formula & method & remark & result \\
\hline
the reaction PF3* → PF2* + F* on Mo(110) & rev-vdW-DF2 & - & F-P distance in the transition state (breaking bond) 2.09 Å; magnitude of the transition state's imaginary frequency (rigid slab) 170 cm-1; net Bader charge on the adsorbate in the transition state -0.91 e; zero-point correction to the forward barrier -0.03 eV \\
PF* → F* + P* on Al/Ir-terminated IrAl(110) & rev-vdW-DF2 & the saddle has no imaginary mode on a rigid slab; the saddle is mainly another motion than the bond's breaking & F-P distance in the transition state (breaking bond) 3.17 Å; net Bader charge on the adsorbate in the transition state -0.98 e; zero-point correction to the forward barrier -0.02 eV \\